First-principles data

Cs2PtSb2 (space group Cmcm) / DFT (r2SCAN) / unit-cell edge length a: 7.650 angstrom / length of lattice vector b: 15.05 angstrom / lattice constant c: 6.992 angstrom / ρ: 5.812 g/cm3 / average distance from each atom to its closest neighbor: 3.064 angstrom
O6PbTeTi (space group P-6c2) / DFT (PBEsol) / E_form: -1.86 eV per atom
CsI6MnSc (space group P312), (0001) biaxial strain, ε = -3% / DFT (PBEsol) / unit-cell edge length a: 7.098 angstrom / lattice constant c: 9.031 angstrom / ρ: 4.190 g/cm3 / average distance from each atom to its closest neighbor: 2.941 angstrom / min. Mn–1NN distance: 2.834 angstrom / maximum first-shell bond length around manganese: 2.834 angstrom
Pt3S5Se5Zr2 (space group P3m1) / r2SCAN+D3(BJ) / cell volume per atom: 21.7 Å³/atom
Pb7SSe5Te (space group R3m) / DFT (PBEsol) / E_form: -0.51 eV per atom
Ni2O10P2U (space group P-1) / DFT (PBEsol) / lowest optical-branch frequency at the BZ center (negative for an imaginary mode): 74.91 cm^-1
ordered Ta2In0.5Ga0.5 (space group C2/m), (001) biaxial strain, ε = +2% / CHGNet 0.3.0 (machine-learned potential) (remark: doubtful: it relaxed to a cell whose proportions differ from the given one's by over 8%) / cell volume per atom: 18.4 Å³/atom
Cd2SeTe (space group P-4m2), +3% uniaxial strain along [100], other dimensions held / DFT (LDA) (remark: doubtful: the gap is so narrow that the bands may be inverted) / directional harmonic mean hole mass ⟨1/mh*⟩⁻¹: 0.079 m_0